Relaxed structures from a DFT study of these cases:
- a Si dangling bond (backed by two O and one Si) with P in place of the Si near the interface of SiO2 on Si(001) (model 2)
- a Si dangling bond (backed by two O and one Si) near the interface of SiO2 on Si(001) (model 2)

They can include metastable forms and reference structures, such as a clean host or a free molecule. Learned potentials proposed many of the starting structures, and made any amorphous part.

A periodic cell (H5O84PSi166, charge +1, net moment 1 μB), relaxed in r2SCAN:
256
Lattice="12.1738 0 0 0 12.1738 0 0.0833 -0.0539 29.9199" pbc="T T T"
H 12.133 8.171 0.067
Si 9.07 6.938 0.209
Si 7.021 10.739 0.536
Si 4.111 5.24 0.671
O 7.857 7.923 0.672
Si 0.933 0.397 0.819
O 8.606 5.564 0.932
H 3.526 1.221 1.126
Si 10.063 2.996 1.091
O 3.869 6.79 1.071
Si 11.165 7.743 1.093
Si 4.911 1.75 1.219
Si 0.027 4.085 1.217
O 2.039 11.409 1.155
Si 10.905 11.632 1.262
Si 7.314 8.836 1.937
O 2.98 9.086 1.905
Si 6.145 0.042 2.213
Si 8.735 4.578 2.233
Si 1.133 2.323 2.3
Si 4.737 3.747 2.373
Si 3.541 7.638 2.423
Si 9.917 1.137 2.486
Si 12.055 6.053 2.464
Si 10.988 9.641 2.467
Si 2.509 10.553 2.464
Si 6.738 4.259 3.537
Si 5.591 7.989 3.519
Si 7.926 0.649 3.641
Si 9.026 9.177 3.63
Si 4.355 11.487 3.622
Si 2.958 2.991 3.681
Si 1.79 6.658 3.713
Si 10.273 5.444 3.825
Si 0.625 10.21 3.838
Si 11.645 1.802 3.877
Si 6.131 6.112 4.901
Si 3.677 1.151 4.982
Si 7.307 2.465 4.995
Si 9.637 7.335 5.046
Si 4.936 9.701 5.021
Si 8.487 10.981 5.025
Si 2.395 4.821 5.056
Si 0.042 12.093 5.136
Si 10.973 3.643 5.164
Si 1.221 8.414 5.172
Si 4.29 5.468 6.315
Si 1.893 0.555 6.422
Si 5.486 1.819 6.357
Si 9.109 3.024 6.43
Si 7.852 6.693 6.414
Si 11.493 7.876 6.44
Si 3.098 9.083 6.413
Si 6.7 10.351 6.416
Si 10.331 11.53 6.415
Si 0.617 4.26 6.492
Si 6.09 0 7.75
Si 4.884 3.647 7.722
Si 9.736 1.184 7.769
Si 1.252 2.387 7.778
Si 8.502 4.863 7.771
Si 12.146 6.078 7.822
Si 3.679 7.257 7.752
Si 7.276 8.518 7.776
Si 10.934 9.714 7.79
Si 2.477 10.906 7.782
Si 7.919 0.577 9.119
Si 11.584 1.772 9.122
Si 3.068 3.031 9.121
Si 6.683 4.243 9.133
Si 1.828 6.709 9.13
Si 5.456 7.91 9.143
Si 9.101 9.112 9.137
Si 0.618 10.325 9.124
Si 4.286 11.565 9.131
Si 10.315 5.456 9.161
Si 3.665 1.195 10.501
Si 7.288 2.383 10.47
Si 10.949 3.593 10.467
Si 2.444 4.865 10.461
Si 6.099 6.092 10.484
Si 9.727 7.307 10.499
Si 1.222 8.525 10.518
Si 4.864 9.745 10.505
Si 8.524 10.937 10.5
Si 12.192 12.126 10.516
Si 9.116 2.956 11.817
Si 0.601 4.246 11.794
Si 4.264 5.482 11.826
Si 1.856 0.562 11.881
Si 5.484 1.787 11.873
Si 7.903 6.727 11.861
Si 11.54 7.939 11.864
Si 3.033 9.185 11.881
Si 6.691 10.365 11.851
Si 10.364 11.499 11.876
Si 1.249 2.436 13.145
Si 8.501 4.818 13.095
Si 12.123 6.065 13.133
Si 9.713 1.131 13.213
Si 4.904 3.655 13.175
Si 3.682 7.33 13.158
Si 7.351 8.595 13.228
Si 10.977 9.72 13.335
Si 6.034 12.122 13.272
Si 2.425 10.942 13.363
Si 1.782 6.747 14.397
Si 11.597 1.792 14.457
Si 3.082 3.035 14.505
Si 6.733 4.264 14.533
Si 10.27 5.421 14.465
Si 5.511 7.966 14.518
Si 7.875 0.513 14.604
Si 9.132 9.17 14.714
Si 0.594 10.352 14.781
Si 4.269 11.499 14.758
Si 2.551 4.983 15.689
Si 10.972 3.597 15.782
Si 6.356 6.203 15.814
Si 7.404 2.44 15.85
Si 9.399 7.108 15.863
Si 12.148 0.149 16.034
Si 3.671 1.28 15.966
Si 1.142 8.355 15.999
Si 4.87 9.572 16.132
Si 8.475 10.979 16.175
O 7.871 6.64 16.421
Si 0.616 4.478 16.952
Si 4.221 6.042 17.023
Si 11.46 7.276 17.143
Si 5.574 1.978 17.205
Si 9.347 2.601 17.196
Si 10.097 0.269 17.263
Si 3.209 8.233 17.293
Si 1.802 0.916 17.355
O 12.129 5.849 17.591
Si 6.758 9.923 17.582
O 5.319 3.328 18.078
H 2.172 11.958 18.241
O 6.04 0.836 18.251
Si 1.476 3.007 18.527
O 9.117 3.375 18.646
O 11.244 8.013 18.565
Si 4.284 4.411 18.691
O 3.002 8.536 18.897
O 2.903 3.627 19.047
Si 6.024 11.595 19.029
O 9.882 10.153 19.186
Si 10.477 11.644 19.423
O 6.327 7.167 19.526
O 8.747 7.863 19.488
P 7.245 8.507 19.625
Si 10.196 8.638 19.594
O 4.525 11.383 19.62
O 0.483 2.929 19.802
O 12.051 11.655 19.867
O 4.927 4.972 20.065
Si 8.893 3.205 20.25
O 7.063 11.681 20.274
O 7.886 1.972 20.506
Si 2.938 8.341 20.507
O 9.641 0.061 20.68
Si 5.403 6.387 20.671
O 2.319 0.03 20.797
O 10.311 2.882 20.949
O 1.438 7.919 20.939
Si 8.109 0.462 21.044
O 8.238 4.498 20.981
O 4.088 7.284 20.984
O 10.95 8.65 21.01
Si 3.653 11.284 20.975
Si 11.892 2.741 21.207
O 3.244 9.746 21.221
Si 0.747 12.088 21.181
Si 12.196 7.898 21.733
O 0.152 1.293 21.771
O 11.729 6.356 21.8
O 6.324 6.011 21.951
O 4.551 11.743 22.226
O 0.124 3.833 22.306
Si 7.345 4.789 22.318
O 0.662 10.957 22.305
H 7.919 0.354 22.492
O 6.577 3.423 22.756
Si 12.02 5.275 22.954
O 0.123 8.611 23.193
O 8.258 5.219 23.589
Si 12.227 10.189 23.573
O 1.166 5.775 23.717
Si 4.596 0.015 23.774
O 4.963 1.581 23.769
O 10.716 10.732 23.793
O 10.825 5.3 24.023
Si 6.118 2.641 24.104
O 3.14 11.911 24.426
Si 9.437 4.782 24.619
O 5.71 11.396 24.619
O 9.563 3.168 24.731
O 7.343 1.845 24.822
O 8.207 10.639 24.768
O 0.966 10.478 24.885
O 3.246 5.198 25.02
O 5.613 6.348 24.963
O 6.324 8.875 24.953
Si 9.729 11.087 25.026
O 5.51 3.74 25.11
O 9.676 0.53 25.233
Si 1.662 5.39 25.191
Si 6.727 10.389 25.342
Si 8.844 1.907 25.439
Si 4.752 5.092 25.511
Si 2.391 10.968 25.496
O 0.979 3.967 25.61
Si 6.054 7.599 25.886
O 3.321 9.7 25.881
O 9.211 5.449 26.08
O 1.29 6.609 26.198
O 10.304 10.17 26.228
O 2.919 2.436 26.556
O 7.388 7.245 26.728
O 0.455 1.545 26.822
Si 1.385 2.897 26.766
O 4.865 7.904 26.94
O 2.153 11.74 26.895
O 8.77 2.221 27.023
O 6.67 10.538 26.976
O 4.732 5.161 27.13
H 3.633 2.646 27.168
Si 8.284 6.02 27.276
Si 3.734 8.991 27.286
O 12.02 8.491 27.498
Si 1.097 7.422 27.586
Si 11.129 9.863 27.57
Si 0.903 0.219 27.674
O 7.312 4.81 27.77
O 2.429 8.29 27.932
O 12.003 11.2 27.859
O 5.436 2.915 28.087
O 1.156 3.68 28.148
Si 5.777 4.508 28.159
O 5.503 0.291 28.267
O 4.415 10.051 28.321
Si 5.828 10.863 28.348
O 9.282 0.139 28.498
Si 8.876 1.709 28.534
O 9.16 6.584 28.525
O 0.922 6.271 28.735
O 10.006 9.771 28.765
Si 5.867 1.67 29.041
O 1.272 0.73 29.173
O 7.46 1.809 29.303
Si 1.315 4.78 29.295
O 9.881 2.631 29.404
O 5.498 5.118 29.623
Si 9.392 11.078 29.58
O 2.882 4.715 29.764

A periodic cell (H5O84PSi166, charge +2), relaxed in r2SCAN:
256
Lattice="12.1738 0 0 0 12.1738 0 0.0833 -0.0539 29.9199" pbc="T T T"
H 12.138 8.165 0.074
Si 9.07 6.925 0.205
Si 7.016 10.73 0.528
Si 4.114 5.233 0.668
O 7.86 7.908 0.682
Si 0.932 0.389 0.817
O 8.612 5.549 0.931
H 3.523 1.214 1.132
Si 10.067 2.985 1.09
O 3.876 6.783 1.079
Si 11.164 7.732 1.09
Si 4.911 1.741 1.214
Si 0.03 4.074 1.211
O 2.034 11.399 1.163
Si 10.903 11.623 1.262
Si 7.312 8.831 1.931
O 2.974 9.075 1.918
Si 6.145 0.031 2.208
Si 8.736 4.567 2.232
Si 1.134 2.314 2.3
Si 4.74 3.737 2.369
Si 3.543 7.628 2.426
Si 9.915 1.124 2.49
Si 12.055 6.042 2.46
Si 10.982 9.627 2.466
Si 2.506 10.545 2.468
Si 6.738 4.249 3.536
Si 5.594 7.98 3.527
Si 7.923 0.639 3.642
Si 9.02 9.169 3.635
Si 4.357 11.48 3.624
Si 2.96 2.982 3.678
Si 1.785 6.643 3.716
Si 10.275 5.434 3.825
Si 0.615 10.202 3.843
Si 11.644 1.797 3.876
Si 6.133 6.101 4.902
Si 3.679 1.142 4.984
Si 7.306 2.456 4.997
Si 9.636 7.323 5.044
Si 4.934 9.691 5.022
Si 8.483 10.972 5.029
Si 2.4 4.807 5.057
Si 0.037 12.083 5.139
Si 10.976 3.635 5.167
Si 1.221 8.401 5.17
Si 4.288 5.462 6.316
Si 1.891 0.552 6.421
Si 5.486 1.814 6.359
Si 9.106 3.02 6.43
Si 7.848 6.687 6.418
Si 11.486 7.871 6.443
Si 3.091 9.078 6.415
Si 6.696 10.347 6.423
Si 10.327 11.525 6.42
Si 0.617 4.256 6.493
Si 4.886 3.642 7.724
Si 6.087 -0.006 7.756
Si 9.734 1.18 7.772
Si 1.256 2.381 7.78
Si 8.506 4.858 7.771
Si 12.151 6.073 7.822
Si 3.678 7.248 7.753
Si 7.273 8.511 7.779
Si 10.932 9.705 7.793
Si 2.473 10.898 7.783
Si 7.916 0.577 9.122
Si 11.583 1.774 9.12
Si 3.069 3.032 9.121
Si 6.681 4.245 9.133
Si 1.824 6.711 9.132
Si 5.447 7.91 9.146
Si 9.095 9.113 9.142
Si 0.616 10.325 9.127
Si 4.28 11.566 9.133
Si 10.312 5.458 9.161
Si 3.664 1.195 10.503
Si 7.29 2.386 10.469
Si 10.953 3.594 10.466
Si 2.446 4.864 10.46
Si 6.1 6.091 10.484
Si 9.728 7.304 10.502
Si 1.22 8.522 10.523
Si 4.858 9.74 10.511
Si 8.522 10.936 10.504
Si 12.191 12.126 10.516
Si 9.114 2.964 11.815
Si 0.599 4.253 11.793
Si 4.258 5.489 11.826
Si 1.853 0.569 11.88
Si 5.484 1.794 11.873
Si 7.896 6.733 11.863
Si 11.534 7.948 11.866
Si 3.024 9.193 11.888
Si 6.685 10.37 11.852
Si 10.363 11.505 11.875
Si 1.251 2.442 13.144
Si 8.503 4.823 13.094
Si 12.122 6.069 13.133
Si 9.715 1.136 13.209
Si 4.908 3.663 13.172
Si 3.683 7.33 13.165
Si 7.352 8.598 13.232
Si 10.976 9.727 13.337
Si 6.034 12.128 13.271
Si 2.421 10.95 13.367
Si 1.771 6.762 14.401
Si 11.596 1.802 14.456
Si 3.08 3.045 14.505
Si 6.729 4.275 14.535
Si 10.267 5.433 14.463
Si 5.504 7.982 14.522
Si 7.877 0.524 14.601
Si 9.131 9.183 14.715
Si 0.589 10.366 14.784
Si 4.269 11.511 14.755
Si 2.563 4.996 15.685
Si 7.409 2.449 15.846
Si 10.974 3.608 15.777
Si 6.36 6.215 15.815
Si 9.401 7.119 15.865
Si 12.146 0.161 16.035
Si 3.673 1.289 15.964
Si 1.139 8.37 16.004
Si 4.87 9.588 16.135
Si 8.475 10.99 16.178
O 7.872 6.653 16.418
Si 0.618 4.487 16.945
Si 4.222 6.059 17.023
Si 11.46 7.286 17.147
Si 5.578 1.986 17.205
Si 9.349 2.613 17.198
Si 10.098 0.28 17.269
Si 3.208 8.249 17.297
Si 1.804 0.925 17.352
O 12.135 5.859 17.58
Si 6.759 9.937 17.583
O 5.329 3.345 18.062
H 2.18 11.971 18.24
O 6.039 0.846 18.252
Si 1.482 3.015 18.525
O 9.115 3.392 18.64
O 11.241 8.013 18.57
Si 4.293 4.419 18.688
O 3.002 8.541 18.898
O 2.913 3.632 19.034
Si 6.022 11.606 19.034
O 9.882 10.157 19.177
Si 10.478 11.647 19.43
O 6.33 7.178 19.535
O 8.747 7.87 19.494
P 7.249 8.512 19.632
Si 10.198 8.646 19.601
O 4.523 11.388 19.616
O 0.484 2.942 19.792
O 12.051 11.657 19.864
O 4.932 4.981 20.059
Si 8.893 3.214 20.247
O 7.063 11.687 20.276
O 7.89 1.976 20.489
Si 2.937 8.347 20.511
O 9.639 0.06 20.683
Si 5.403 6.392 20.679
O 2.319 0.034 20.789
O 10.314 2.886 20.934
O 1.436 7.924 20.935
Si 8.108 0.472 21.045
O 8.237 4.502 20.981
O 4.087 7.287 20.983
O 10.952 8.661 21.012
Si 3.652 11.289 20.975
Si 11.893 2.749 21.2
O 3.246 9.751 21.221
Si 0.748 12.092 21.18
Si 12.197 7.904 21.737
O 0.154 1.301 21.759
O 11.727 6.364 21.8
O 6.323 6.012 21.955
O 4.551 11.75 22.224
O 0.126 3.842 22.296
Si 7.346 4.788 22.322
O 0.663 10.964 22.305
H 7.916 0.373 22.492
O 6.578 3.422 22.755
Si 12.02 5.28 22.951
O 0.129 8.617 23.194
O 8.259 5.216 23.591
Si 12.229 10.195 23.574
O 1.167 5.776 23.715
Si 4.596 0.017 23.774
O 4.962 1.582 23.771
O 10.717 10.734 23.792
O 10.826 5.298 24.02
Si 6.119 2.641 24.105
O 3.142 11.909 24.427
Si 9.44 4.78 24.62
O 5.713 11.395 24.614
O 9.566 3.166 24.734
O 7.344 1.845 24.822
O 8.21 10.635 24.767
O 6.324 8.873 24.948
O 0.966 10.482 24.888
O 3.246 5.196 25.021
O 5.614 6.346 24.963
Si 9.73 11.086 25.026
O 5.512 3.739 25.112
O 9.676 0.528 25.236
Si 1.661 5.385 25.188
Si 6.728 10.387 25.336
Si 8.845 1.905 25.439
Si 4.753 5.091 25.51
Si 2.392 10.967 25.497
O 0.979 3.96 25.605
Si 6.056 7.597 25.883
O 3.32 9.696 25.88
O 9.215 5.448 26.081
O 1.286 6.599 26.2
O 10.306 10.169 26.228
O 2.917 2.419 26.552
O 7.39 7.244 26.726
O 0.453 1.539 26.825
Si 1.386 2.889 26.759
O 4.868 7.902 26.939
O 2.155 11.734 26.899
O 8.767 2.216 27.025
O 6.67 10.535 26.972
H 3.637 2.648 27.149
O 4.732 5.158 27.13
Si 8.285 6.018 27.271
Si 3.733 8.984 27.283
O 12.021 8.486 27.501
Si 1.098 7.416 27.584
Si 11.132 9.857 27.567
Si 0.903 0.213 27.673
O 7.314 4.809 27.77
O 2.43 8.281 27.932
O 12.004 11.194 27.867
O 5.44 2.913 28.086
O 1.164 3.675 28.142
Si 5.78 4.506 28.155
O 5.5 0.286 28.267
O 4.412 10.045 28.322
Si 5.822 10.859 28.337
O 9.282 0.131 28.501
Si 8.875 1.701 28.532
O 9.159 6.58 28.524
O 0.922 6.268 28.739
O 10.009 9.761 28.766
Si 5.868 1.665 29.035
O 1.271 0.724 29.176
O 7.46 1.798 29.308
Si 1.319 4.776 29.287
O 9.882 2.618 29.408
O 5.501 5.112 29.623
Si 9.391 11.067 29.574
O 2.881 4.712 29.772

A periodic cell (H5O84PSi166), relaxed in HSE06:
256
Lattice="12.1738 0 0 0 12.1738 0 0.0833 -0.0539 29.9199" pbc="T T T"
H 12.09 8.157 0.067
Si 9.045 6.939 0.232
Si 7.029 10.742 0.553
Si 4.106 5.25 0.687
O 7.833 7.921 0.692
Si 0.932 0.402 0.838
O 8.595 5.566 0.956
Si 10.052 3.005 1.11
O 3.89 6.798 1.09
Si 11.141 7.744 1.113
H 3.526 1.222 1.17
Si 4.913 1.751 1.246
Si 0.011 4.095 1.238
O 2.044 11.425 1.171
Si 10.911 11.635 1.284
O 2.985 9.096 1.907
Si 7.309 8.841 1.961
Si 6.152 0.045 2.229
Si 1.128 2.334 2.307
Si 8.733 4.585 2.257
Si 4.74 3.755 2.383
Si 3.543 7.651 2.436
Si 9.921 1.145 2.498
Si 12.044 6.064 2.483
Si 10.99 9.646 2.485
Si 2.513 10.559 2.473
Si 5.587 8.004 3.527
Si 7.93 0.656 3.65
Si 6.736 4.267 3.552
Si 9.027 9.186 3.635
Si 4.356 11.491 3.627
Si 2.955 3.001 3.685
Si 1.791 6.673 3.714
Si 10.269 5.454 3.841
Si 0.634 10.215 3.841
Si 11.647 1.811 3.885
Si 6.129 6.123 4.907
Si 3.678 1.16 4.98
Si 7.307 2.472 5.002
Si 4.938 9.714 5.032
Si 8.491 10.991 5.029
Si 2.389 4.833 5.056
Si 9.634 7.348 5.056
Si 0.047 12.102 5.135
Si 10.971 3.651 5.17
Si 1.22 8.423 5.179
Si 4.289 5.474 6.311
Si 1.894 0.559 6.419
Si 5.485 1.825 6.356
Si 9.111 3.028 6.433
Si 7.854 6.699 6.413
Si 11.498 7.882 6.439
Si 3.102 9.089 6.41
Si 6.704 10.357 6.415
Si 10.335 11.534 6.409
Si 0.618 4.267 6.491
Si 6.094 0.008 7.742
Si 4.881 3.655 7.718
Si 3.679 7.265 7.747
Si 9.739 1.188 7.764
Si 1.252 2.393 7.771
Si 8.499 4.868 7.769
Si 12.141 6.085 7.82
Si 7.277 8.526 7.773
Si 10.937 9.723 7.784
Si 2.481 10.916 7.775
Si 7.921 0.578 9.108
Si 11.587 1.772 9.115
Si 3.069 3.032 9.114
Si 6.686 4.244 9.125
Si 1.832 6.71 9.12
Si 5.463 7.911 9.132
Si 9.108 9.114 9.125
Si 0.621 10.327 9.113
Si 4.29 11.567 9.119
Si 10.319 5.456 9.155
Si 3.667 1.197 10.489
Si 7.289 2.382 10.459
Si 10.945 3.592 10.457
Si 2.443 4.869 10.45
Si 6.098 6.095 10.473
Si 9.726 7.312 10.487
Si 1.225 8.531 10.502
Si 4.868 9.752 10.486
Si 8.527 10.941 10.486
Si 12.196 12.128 10.505
Si 9.119 2.949 11.801
Si 0.603 4.244 11.777
Si 4.271 5.479 11.81
Si 7.911 6.724 11.845
Si 11.544 7.936 11.847
Si 6.694 10.365 11.831
Si 1.859 0.558 11.868
Si 5.486 1.782 11.858
Si 3.043 9.183 11.859
Si 10.365 11.497 11.862
Si 1.248 2.435 13.125
Si 8.502 4.811 13.074
Si 12.123 6.063 13.114
Si 3.684 7.333 13.132
Si 9.711 1.126 13.2
Si 4.905 3.65 13.157
Si 7.351 8.599 13.202
Si 10.982 9.72 13.315
Si 2.432 10.938 13.342
Si 6.034 12.119 13.255
Si 11.599 1.787 14.434
Si 10.275 5.407 14.44
Si 1.792 6.74 14.365
Si 3.085 3.03 14.476
Si 6.743 4.253 14.506
Si 5.518 7.96 14.491
Si 7.874 0.503 14.585
Si 9.132 9.164 14.685
Si 4.27 11.491 14.742
Si 0.602 10.345 14.759
Si 2.544 4.976 15.656
Si 7.401 2.429 15.831
Si 10.973 3.586 15.764
Si 6.36 6.198 15.775
Si 9.398 7.1 15.822
Si 3.668 1.28 15.94
Si 12.158 0.148 16.005
Si 1.146 8.344 15.968
Si 4.872 9.559 16.108
Si 8.479 10.97 16.149
O 7.874 6.636 16.385
Si 0.618 4.478 16.921
Si 4.229 6.035 16.974
Si 11.458 7.268 17.1
Si 10.103 0.263 17.221
Si 5.566 1.978 17.176
Si 9.347 2.588 17.166
Si 1.8 0.933 17.332
Si 3.21 8.214 17.258
O 12.118 5.844 17.552
Si 6.756 9.927 17.562
O 5.318 3.33 18.044
O 6.016 0.838 18.232
H 2.167 11.983 18.227
Si 1.484 3.029 18.501
O 11.236 7.998 18.525
O 9.112 3.345 18.627
Si 4.293 4.423 18.649
O 2.994 8.495 18.869
O 2.912 3.648 19.015
Si 6.022 11.602 19.008
O 9.929 10.156 19.151
Si 10.498 11.653 19.381
O 6.331 7.201 19.511
O 8.745 7.894 19.459
P 7.248 8.54 19.595
Si 10.206 8.636 19.556
O 4.535 11.382 19.623
O 0.517 2.966 19.798
O 12.065 11.691 19.841
O 4.942 4.99 20.019
Si 8.908 3.198 20.231
O 7.069 11.694 20.245
O 7.906 1.973 20.525
Si 2.938 8.322 20.476
O 9.65 0.059 20.633
Si 5.416 6.396 20.637
O 2.328 0.024 20.796
O 10.335 2.891 20.914
O 1.444 7.897 20.928
Si 8.126 0.452 21.02
O 8.257 4.49 20.969
O 4.097 7.281 20.966
O 10.959 8.633 20.971
Si 3.653 11.268 20.965
Si 11.912 2.766 21.186
O 3.231 9.733 21.181
Si 0.752 12.109 21.161
O 0.178 1.321 21.749
Si 12.2 7.9 21.713
O 11.725 6.365 21.816
O 6.337 6.006 21.915
O 4.538 11.699 22.235
O 0.113 3.848 22.306
Si 7.354 4.787 22.294
O 0.631 10.988 22.288
H 7.949 0.311 22.466
O 6.578 3.43 22.741
Si 12.008 5.282 22.964
O 0.123 8.636 23.161
O 8.257 5.213 23.573
Si 12.224 10.207 23.556
O 4.986 1.563 23.731
O 1.147 5.776 23.737
Si 4.607 0.001 23.769
O 10.713 10.735 23.805
O 10.811 5.304 24.03
Si 6.112 2.648 24.081
O 3.161 11.923 24.445
Si 9.422 4.793 24.625
O 5.723 11.388 24.614
O 7.336 1.877 24.824
O 9.554 3.183 24.757
O 8.21 10.626 24.791
O 0.98 10.493 24.854
O 3.228 5.229 25.036
O 5.605 6.348 24.965
O 6.323 8.872 24.97
Si 9.726 11.093 25.035
O 5.463 3.738 25.067
O 9.654 0.537 25.221
Si 1.644 5.404 25.212
Si 8.833 1.917 25.448
Si 6.727 10.385 25.357
Si 4.737 5.093 25.503
Si 2.386 10.984 25.497
O 0.973 3.981 25.64
Si 6.036 7.594 25.895
O 3.304 9.716 25.9
O 9.18 5.47 26.078
O 1.264 6.623 26.21
O 10.311 10.193 26.24
O 2.903 2.447 26.573
Si 1.375 2.912 26.794
O 7.357 7.238 26.752
O 0.443 1.564 26.854
O 4.835 7.9 26.928
O 2.129 11.759 26.885
O 8.766 2.207 27.033
O 6.657 10.545 26.985
O 4.735 5.143 27.117
H 3.617 2.635 27.188
Si 8.261 6.019 27.293
Si 3.721 8.995 27.295
O 12.013 8.508 27.511
Si 1.082 7.433 27.6
Si 11.123 9.88 27.587
Si 0.895 0.231 27.691
O 7.297 4.8 27.773
O 2.416 8.296 27.937
O 12.001 11.211 27.872
O 5.417 2.906 28.101
O 1.16 3.696 28.173
Si 5.763 4.495 28.162
O 5.484 0.281 28.292
O 4.42 10.036 28.332
Si 5.827 10.86 28.369
O 9.286 0.154 28.531
O 9.128 6.579 28.545
Si 8.866 1.715 28.552
O 0.91 6.282 28.744
O 10.002 9.79 28.775
Si 5.849 1.662 29.059
O 1.271 0.728 29.188
O 7.442 1.803 29.301
Si 1.301 4.797 29.321
O 9.851 2.651 29.422
O 5.474 5.116 29.615
Si 9.394 11.09 29.607
O 2.861 4.744 29.8
